DFT results

restructured bare β-Si<sub>3</sub>N<sub>4</sub>(0001) surface, one impact of a neutral 50 eV Ar atom, θ<sub>i</sub> = 0°, aim point 0.1 Å off the centre of the largest gap between the top atoms, impact parameters 0.24 Å to N (1.7 Å below the top) and 1.54 Å to Si (1.9 Å below the top), T = 0 K, depth zero at the host's topmost atom and positive inward
functional: r2SCAN molecular dynamics
remark: one trajectory, not a mean
potential energy change at 0.8 fs: -0.02 eV
potential energy change at 5 fs: 0.29 eV
potential energy change at 9.2 fs: 2.67 eV
potential energy change at 13.7 fs: 12.54 eV
potential energy change at 19.3 fs: 19.20 eV
potential energy change at 27.8 fs: 21.68 eV

nitrided 4H-SiC(11-20)/SiO<sub>2</sub> stack, interstitial H (charge +1; 4.8 Å into the 4H-SiC from the interface; nearest its centre are H at 0.0 Å, C at 1.1 Å and Si at 1.8 Å) in a stack
functional: PBEsol on HSE06 geometries
remark: atoms' shifts narrowly missed their lab check; one small model of the interface
initial-state contribution to the defect-induced C 1s binding-energy shift of an atom 1.1 Å from the defect's center: 1.55 eV
initial-state contribution to the defect-induced Si 2p binding-energy shift of an atom 1.8 Å from the defect's center: 0.98 eV
initial-state contribution to the defect-induced Si 2p binding-energy shift of an atom 1.9 Å from the defect's center: 0.85 eV
initial-state contribution to the defect-induced C 1s binding-energy shift of an atom 2.1 Å from the defect's center: 0.62 eV
initial-state contribution to the defect-induced C 1s binding-energy shift of an atom 2.2 Å from the defect's center: 0.58 eV
initial-state contribution to the defect-induced Si 2p binding-energy shift of an atom 2.2 Å from the defect's center: 0.59 eV